TiWO5 (Amm2); PBEsol; atomic volume: 12.9 Å³/atom
AgIn2Au (Cmmm); LDA; atomic volume: 20.1 Å³/atom